| Compound | Case | Functional | Remark | Energy of the crystal that it was cut from relative to the bulk monoclinic (P21/c) phase [meV per cation] |
|---|---|---|---|---|
| substrate-free HfO<sub>2</sub> film with a thickness of 4 cation layers, cut parallel to the (100) plane of the polar Pca21 crystal | polar c axis, optimized in-plane lattice constants, as-cut surface areas used, unpassivated | r²SCAN+rVV10 | not checked against measurements | 44.8 |
| substrate-free ZrO<sub>2</sub> film with a thickness of 3 cation layers, cut parallel to the (111) plane of the polar Pca21 crystal | polarization along c, fluorine substituted for oxygen 2:1 on both surfaces, 4 O replaced per surface per 46 Å² cell | LDA on r²SCAN+rVV10 geometries | not checked against measurements | 40.1 |
| substrate-free Hf<sub>0.5</sub>Zr<sub>0.5</sub>O<sub>2</sub> film with a thickness of 8 cation layers, cut parallel to the (101) plane of the polar Pca21 crystal | alternating hafnium and zirconium planes, polar direction c, 1 by 2 cell of area 74 Å² in which the positive face gains 3 OH⁻ and the negative face gains 3 H⁺ | LDA on r²SCAN+rVV10 geometries | not checked against measurements | 43.3 |